{"formula": "scission of surface-bound Al(CH3)2F into surface-bound Al(CH3)F and CH3 on Mo(321)", "xc": "harmonic transition-state theory on RPBE//rev-vdW-DF2", "log10(k_1/s⁻¹), forward step, T = 200 °C": 13.0, "log10(k_1/s⁻¹), forward step, T = 300 °C": 13.1, "log10(k_1/s⁻¹), forward step, T = 400 °C": 13.1, "log10(k_rev/s⁻¹) at 300 °C, per site at unit coverages": 5.1, "log₁₀ of the surface reaction probability per collision from the gas phase at 300 °C": 0.0}
{"formula": "surface reaction SiCl3OCH(CH2N(CH3)2)(CH3)(ads) → SiCl2OCH(CH2N(CH3)2)(CH3)(ads) + Cl(ads) on δ-Ni2Si(100) (Ni termination, b < a < c setting)", "xc": "harmonic transition-state theory on r2SCAN+rVV10//rev-vdW-DF2", "remark": "the same calculation in rev-vdW-DF2 missed its lab check on barriers; it probably has a faster way to split; DFT didn't follow the whole path", "log10(k_1/s⁻¹), forward step, T = 200 °C": 9.1, "log10(k_1/s⁻¹), forward step, T = 300 °C": 9.6, "log10(k_1/s⁻¹), forward step, T = 400 °C": 10.0, "log10(k_rev/s⁻¹) at 300 °C, per site at unit coverages": -3.7, "log₁₀ of the surface reaction probability per collision from the gas phase at 300 °C": 0.0}
{"formula": "elementary step SiH2Cl2* + * → SiH2Cl* + Cl* on Mo5Si3(110) with Si termination", "xc": "harmonic transition-state theory on optB88-vdW//rev-vdW-DF2", "remark": "the same calculation in rev-vdW-DF2 missed its lab check on barriers; it probably has a faster way to split", "log10(k_1/s⁻¹), forward step, T = 200 °C": 1.1, "log10(k_1/s⁻¹), forward step, T = 300 °C": 3.1, "log10(k_1/s⁻¹), forward step, T = 400 °C": 4.6, "log10(k_rev/s⁻¹) at 300 °C, per site at unit coverages": -5.0, "log₁₀ of the surface reaction probability per collision from the gas phase at 300 °C": -2.5}
{"formula": "SiOH* dissociation to OH* + Si* at the (10-15) surface of ruthenium", "xc": "harmonic transition-state theory on r2SCAN+rVV10//rev-vdW-DF2", "remark": "the same calculation in rev-vdW-DF2 missed its lab check on barriers", "log10(k_1/s⁻¹), forward step, T = 200 °C": 1.2, "log10(k_1/s⁻¹), forward step, T = 300 °C": 3.2, "log10(k_1/s⁻¹), forward step, T = 400 °C": 4.6, "log10(k_rev/s⁻¹) at 300 °C, per site at unit coverages": 3.3}
{"formula": "reaction TiCpCl3* + Al(CH3)3* → Al(CH3)3Cl* + TiCpCl2* on Al-terminated γ-TiAl(110)", "xc": "harmonic transition-state theory on optB88-vdW//rev-vdW-DF2", "remark": "the same calculation in rev-vdW-DF2 missed its lab check on barriers; only an estimate, as no saddle converged", "log10 of the site-normalized forward rate constant in s⁻¹ at unit coverages, 200 °C": 7.7, "log10 of the site-normalized forward rate constant in s⁻¹ at unit coverages, 300 °C": 8.3, "log10 of the site-normalized forward rate constant in s⁻¹ at unit coverages, 400 °C": 8.7, "log10(k_rev/s⁻¹) at 300 °C, per site at unit coverages": 3.4}
{"formula": "C6* (chain) → 2 CCC* on Ir(211)", "case": "chain-C6: a chain of bare carbon atoms", "xc": "harmonic transition-state theory on r2SCAN+rVV10//rev-vdW-DF2", "remark": "the same calculation in rev-vdW-DF2 missed its lab check on barriers; a much lower path may exist", "log10(k_1/s⁻¹), forward step, T = 200 °C": -8.1, "log10(k_1/s⁻¹), forward step, T = 300 °C": -4.2, "log10(k_1/s⁻¹), forward step, T = 400 °C": -1.4, "log10(k_rev/s⁻¹) at 300 °C, per site at unit coverages": -7.6}
{"formula": "reaction of adsorbed H2 with adsorbed Cl to give adsorbed HCl and adsorbed H on the Al-terminated (110) surface of Al3Ta", "xc": "harmonic transition-state theory on rev-vdW-DF2", "remark": "this method missed its lab check on barriers", "log10 of the site-normalized forward rate constant in s⁻¹ at unit coverages, 200 °C": -4.3, "log10 of the site-normalized forward rate constant in s⁻¹ at unit coverages, 300 °C": -1.8, "log10 of the site-normalized forward rate constant in s⁻¹ at unit coverages, 400 °C": 0.0, "log10(k_rev/s⁻¹) at 300 °C, per site at unit coverages": 12.7}
{"formula": "CHCHCHCCH* dissociation to CHCCHCHC* + H* at the (111) surface of copper", "xc": "harmonic transition-state theory on optB88-vdW//rev-vdW-DF2", "remark": "the same calculation in rev-vdW-DF2 missed its lab check on barriers", "log10(k_1/s⁻¹), forward step, T = 200 °C": 2.0, "log10(k_1/s⁻¹), forward step, T = 300 °C": 3.9, "log10(k_1/s⁻¹), forward step, T = 400 °C": 5.3, "log10(k_rev/s⁻¹) at 300 °C, per site at unit coverages": 7.9}
{"formula": "TiHN_ad → TiN_ad + H_ad on the (100) facet of TiN terminated by both N and Ti", "xc": "harmonic transition-state theory on r2SCAN+rVV10//rev-vdW-DF2", "remark": "the same calculation in rev-vdW-DF2 missed its lab check on barriers", "log10(k_1/s⁻¹), forward step, T = 200 °C": -1.5, "log10(k_1/s⁻¹), forward step, T = 300 °C": 1.1, "log10(k_1/s⁻¹), forward step, T = 400 °C": 3.0, "log10(k_rev/s⁻¹) at 300 °C, per site at unit coverages": 9.4}
{"formula": "reaction step from RhCl(PF3)2* and Al(CH3)2* to Al(CH3)2Cl* and Rh(PF3)2* on the Rh(211) facet", "xc": "harmonic transition-state theory on r2SCAN+rVV10//rev-vdW-DF2", "remark": "the same calculation in rev-vdW-DF2 missed its lab check on barriers; a bond is so stretched that an adsorbate may be little more than its pieces; the barrier may be far too high, as the path may not begin at the reactant's lowest pose; only an estimate, as no saddle converged; the slab's lower magnetic state isn't used", "log10 of the site-normalized forward rate constant in s⁻¹ at unit coverages, 200 °C": 1.8, "log10 of the site-normalized forward rate constant in s⁻¹ at unit coverages, 300 °C": 3.8, "log10 of the site-normalized forward rate constant in s⁻¹ at unit coverages, 400 °C": 5.1}
{"formula": "reaction Ti(N(CH3)2)3(Cp)* → Ti(N(CH3)2)2(Cp)* + N(CH3)2* on Al-terminated Al3Ti(110)", "xc": "harmonic transition-state theory on r2SCAN+rVV10//rev-vdW-DF2", "remark": "the same calculation in rev-vdW-DF2 missed its lab check on barriers; may include the slab's own magnetism", "log10(k_1/s⁻¹), forward step, T = 200 °C": 7.7, "log10(k_1/s⁻¹), forward step, T = 300 °C": 8.4, "log10(k_1/s⁻¹), forward step, T = 400 °C": 8.9, "log10(k_rev/s⁻¹) at 300 °C, per site at unit coverages": -4.7, "log₁₀ of the surface reaction probability per collision from the gas phase at 300 °C": -2.1}
{"formula": "*Al(CH3)3F → *Al(CH3)2F + *CH3 on the Al-terminated (100) facet of RuAl", "xc": "harmonic transition-state theory on rev-vdW-DF2", "remark": "this method missed its lab check on barriers; the saddle has no imaginary mode on a rigid slab", "log10(k_1/s⁻¹), forward step, T = 200 °C": 11.4, "log10(k_1/s⁻¹), forward step, T = 300 °C": 11.6, "log10(k_1/s⁻¹), forward step, T = 400 °C": 11.7, "log10(k_rev/s⁻¹) at 300 °C, per site at unit coverages": 8.7}